Simulation summary

1. amorphous indium gallium zinc oxide with an atomic ratio of In:Ga:Zn = 1:3:6, In atom (with a share of the trapped electrons; neighbours O at 2.09, 2.20, 2.20 and 2.26 Å; nearest metal Zn at 2.61 Å; 4.48 Å from the defect) at interstitial H (charge -1; as a hydroxyl; nearest metals Zn at 2.4 Å, Zn at 2.4 Å, Zn at 2.6 Å, Ga at 2.7 Å and Ga at 2.8 Å): LAK on r2SCAN geometries (remark: such values missed their lab check, which had only other elements; a learned potential made the glass; metals trap two of the electrons, and in HSE06 such forms are almost never as stable as charge +1; includes a lasting rearrangement of the glass) ¹¹⁵In quadrupolar coupling constant C_Q -242 MHz, asymmetry parameter of the nuclear quadrupole interaction 0.70
2. structurally reorganized variant of NH₂- and NH-bearing amorphous Si₃N₄, one impact of a neutral 5 eV H atom, incident along the normal, on a line that passes 1.12 Å from N 4.2 Å below the top and 0.41 Å from Si 5.2 Å below the top, slab at 0 K, at the moment of the greatest force on the projectile: r2SCAN molecular dynamics (remark: one trajectory, not a mean; a learned potential made the glass) total force on the impinging particle 14.4 eV/Å, rNN(projectile–Si) 1.16 angstrom, depth of the projectile relative to the highest host atom (positive below, negative above) 4.22 angstrom
3. gaseous Mo(NtBu)2H2, name: bis(tert-butylimido)dihydridomolybdenum: ωB97M-V//ωB97X-D3(BJ) proportion of N 2p character in the vertically ionised molecular orbital 68 %, proportion of C 2p character in the vertically ionised molecular orbital 13 %, proportion of Mo 4d character in the vertically ionised molecular orbital 9 %, rms radius of the hole orbital for vertical ionization 2.2 angstrom
4. the reaction (EtCp)* + O* → cyclo[C(CHCH3)CHCHCHCH]* + OH* on Ir(211): optB88-vdW//rev-vdW-DF2 (remark: not checked against measurements) reaction energy at infinite separation of the adsorbed species -0.19 eV
5. the product complex of the gas-phase ligand exchange Al(N(CH3)2)3 + Al(CH3)3 → Al(N(CH3)2)2(CH3) + Al(N(CH3)2)(CH3)2, singlet: ωB97X-D3(BJ) S − ΣS(free reactants) at 298 K, 1 bar -216.4 J/(mol K), nitrogen–aluminum interatomic distance for the additional bond joining the reactants 1.96 angstrom, Mayer bond order for the additional inter-reactant N-Al bond 0.61, sum of Hirshfeld charges on the atoms of the first reactant 0.19 e
6. splitting of a free CoF₂Cl molecule into neutral CoFCl and F fragments: r2SCAN-D4//ωB97X-D3(BJ) (remark: not checked against measurements) dissociation energy at 0 K 3.71 eV
7. reaction Mo(acac)* + O* → Mo(CH3C(O)CHC(CH2)O)* + OH* on Mo(111), acac: acetylacetonate: RPBE//rev-vdW-DF2 (remark: this method puts whole depositions too far uphill) reaction energy at infinite separation of the adsorbed species 0.03 eV
8. adsorbed HN(CH₃)₂ on the Mo–Si-terminated t-MoSi₂(110) surface (t = tetragonal): detailed balance with unit sticking on rev-vdW-DF2 (remark: this method missed its lab check on binding energies) log10 of the thermal desorption rate constant k_des in s⁻¹ at 200 °C 3.5, log10 of the thermal desorption rate constant k_des in s⁻¹ at 300 °C 5.8, log10 of the thermal desorption rate constant k_des in s⁻¹ at 400 °C 7.4
9. an isolated pair of neutral Na and Bi atoms, lowest electronic state found, head-on collision, by centre-of-mass energy: scalar-relativistic Hartree-Fock (remark: not checked against measurements) r_min(E = 1000 eV) 0.557 angstrom, r_min(E = 3000 eV) 0.3832 angstrom
10. AlMe3 adsorbed on GaN(0001), with OH on three in four of the top Ga atoms and H2O on the rest, coverage 0.95 per nm², reacted: split into AlCH3 (on O) and C2H6 (unbound), 2 Al-C bonds opened and 1 C-C bond formed: r2SCAN+rVV10 (remark: not checked against measurements; electrons probably enter the slab's conduction band, so it's sensitive to the cell and method; the slab has an unscreened polarization field; counts from the monomer, though the vapour can be largely dimers; the surface is metastable, as it has a lower form; other products may be lower) reactive adsorption energy from the gas (negative if exothermic) -1.40 eV
11. reaction H2* → 2 H* on Si-terminated CoSi2(111) precovered with 8.1 Cl per nm², lateral cell area: 1.12 nm²: r2SCAN+rVV10//rev-vdW-DF2 (remark: not checked against measurements; the surface itself rearranges) reaction energy at infinite separation of the adsorbed species -0.65 eV
12. Si(110) with an overlayer of SiO₂, Si atom (bonded to 4 O at 1.60 to 1.62 Å; 3.9 Å into the amorphous SiO2 from the interface) in a stack: PBEsol ΔSCF on HSE06 geometries (remark: atoms' shifts narrowly missed their lab check; one small model of the interface; the frozen core made Si's shifts 12% too large in test molecules; includes this model's interface dipole) core-level shift (CLS) of Si 2p from its mean binding energy at interior sites of the silicon layer 3.48 eV, Si 2p XPS shift (initial-state part, referenced to the average peak position inside the Si) 1.16 eV, final-state contribution to the Si 2p core-level shift relative to the mean line inside the silicon 2.32 eV
13. a-InGaZnO₄ cooled at a rate of 3 × 10¹² K/s, Zn atom (bonded to 4 O; 3.58 Å from the defect) at an O vacancy holding two H (charge +2; as one H on metal and a hydroxyl; the missing O was bonded to 2 In and 1 Ga; nearest metals Ga at 1.9 Å, In at 2.0 Å, In at 2.3 Å, Ga at 3.3 Å and Zn at 3.6 Å): HSE06 on r2SCAN geometries (remark: such values missed their lab check; a learned potential made the glass) ⁶⁷Zn quadrupolar coupling constant C_Q 31.3 MHz
14. Al₅Mo [R3̄c, No. 167]: RPBE + defect scattering theory (remark: not checked against measurements; this defect holds the excess only above a site fraction of about 9e-05 at 400 °C) residual resistivity per at.% of excess Mo, dilute limit, Mo antisites on the 18e Al site 100 μΩ cm
15. B-substituted wurtzite AlN (8.33% cation-site substitution), zero stress, single Al₄₄B₄N₄₈ SQS, homogeneous polarization switching via the nonpolar h-BN-like phase: r²SCAN switched charge density along c divided by two (Ps) 138.6 μC/cm2
16. Cu(111) (bare) versus SiOCH, represented by methylated amorphous SiO₂ with 2.8 Si–CH₃ and 1.4 OH per nm², initial uptake of dicarbonyl(cyclopentadienyl)(ethyl)ruthenium with no inhibitor, P_prec = 10 Pa: transition-state theory on rev-vdW-DF2//r2SCAN+rVV10 (no better than guessing on published processes) (remark: this method missed its lab check on sticking probabilities; first steps on ideal surfaces, not a film's selectivity; one patch of a glass that a learned potential made; the limits are for a further step that takes 1 s or no time; the slab may have a lower form; this approach missed its lab check on selectivity; uptake on Cu(111) may be too low) log10 uptake-rate ratio, Cu(111) over SiOCH, at 150 °C (lower bound) 3.9, log10 uptake-rate ratio, Cu(111) over SiOCH, at 250 °C (lower bound) 2.3, log10 uptake-rate ratio, Cu(111) over SiOCH, at 350 °C (lower bound) 0.9, log10(uptake rate on Cu(111) / uptake rate on SiOCH) at 150 °C, upper limit 10.3, log10(uptake rate on Cu(111) / uptake rate on SiOCH) at 250 °C, upper limit 7.4, log10(uptake rate on Cu(111) / uptake rate on SiOCH) at 350 °C, upper limit 5.8
17. gas-phase ligand exchange Rh(C2H4)2Cp + Al(CH3)3 → Rh(C2H4)2(CH3) + Al(CH3)2Cp: transition-state theory with Eckart tunneling on PW6B95-D3(BJ)//ωB97X-D3(BJ) (remark: not checked against measurements) log₁₀ of the second-order rate constant (cm³ molecule⁻¹ s⁻¹) in the infinite-pressure limit at 100 °C -27.3, log₁₀ of the second-order rate constant (cm³ molecule⁻¹ s⁻¹) in the infinite-pressure limit at 200 °C -25.0, log₁₀ of the second-order rate constant (cm³ molecule⁻¹ s⁻¹) in the infinite-pressure limit at 300 °C -23.4, log₁₀ of the second-order rate constant (cm³ molecule⁻¹ s⁻¹) in the infinite-pressure limit at 400 °C -22.3
18. SiO₂ on Si₀.₅Ge₀.₅(001) pseudomorphic to Si, Si atom (bonded to 1 N at 1.63 Å, 2 O at 1.65 to 1.67 Å and 1 Si at 2.29 Å; bonded to the added N; 0.2 Å into the Si0.5Ge0.5 from the interface) at an O vacancy with added N (charge -1; 0.1 Å into the Si0.5Ge0.5 from the interface) in a stack: HSE06 ΔSCF (remark: atoms' shifts narrowly missed their lab check; one small model of the interface; the alloy is an ordered stand-in; includes a wider rearrangement of the stack; atoms move off their sites; the frozen core made Si's shifts 12% too large in test molecules) ΔEB(Si 2p) with respect to the mean EB inside the Si₀.₅Ge₀.₅ without the defect 0.97 eV
19. F at the fcc Rh Σ5 (210)[001] symmetric tilt GB, solute at its minimum-energy site, area per solute 0.81 nm²: r²SCAN shortest F–Rh interatomic distance involving the solute 2.14 angstrom, Bader charge of the fluorine solute -0.70 e, Voronoi cell volume of the F solute 12.3 Å^3
20. gaseous Ga(SH)3⁺, doublet, cation of: tris(sulfanyl)gallium: ωB97X-D3(BJ) zero point energy (ZPE) 0.789 eV, lowest harmonic vibrational frequency 88 1/cm, highest harmonic frequency ω_max 2724 1/cm
21. amorphous In-Ga-Zn oxide (In:Ga:Zn = 2:3:1), H atom (neighbours Ga at 1.63 Å (which has 3 O), In at 2.07 Å (4 O); nearest O at 2.61 and 2.69 Å) at an O vacancy holding one H (charge 0; as H on metal; the missing O was bonded to 1 In and 2 Ga; nearest metals Ga at 1.9 Å, In at 1.9 Å, Ga at 2.1 Å, Ga at 3.1 Å and Ga at 3.6 Å): LAK on r2SCAN geometries (remark: not checked against measurements; a learned potential made the glass; this form is never the stable one in HSE06) isotropic hyperfine constant A_iso of ¹H 81 MHz, smallest-magnitude principal value of the ¹H hyperfine tensor 68.0 MHz, ¹H A-tensor principal value (middle by absolute value) 69.0 MHz, strongest principal hyperfine coupling to the hydrogen-1 nucleus 105 MHz
22. Hf7P4 [C2/m]: rev-vdW-DF2 nearest-neighbor Hf-Hf distance 3.007 angstrom, d_min(Hf-P) 2.557 angstrom
23. amorphous Al2O3 on amorphous InGa3Zn2O8, O atom (bonded to 1 H at 0.96 Å, 1 Al at 1.88 Å and 1 Ga at 1.97 Å; bonded to the added H; 0.4 Å into the amorphous Al2O3 from the interface) at an O vacancy with added 2 H (charge +2; 0.9 Å into the amorphous InGa3Zn2O8 from the interface) in a stack: HSE (remark: one small model of the interface; includes a wider rearrangement of the stack) ground-state IAO charge of O -0.79 e
24. gaseous FeH(CO)4, name: tetracarbonylhydridoiron: ωB97X-D3(BJ) lowest integrated Hirshfeld spin density on a single carbonyl ligand 0.01, highest Hirshfeld spin population on one carbonyl ligand 0.07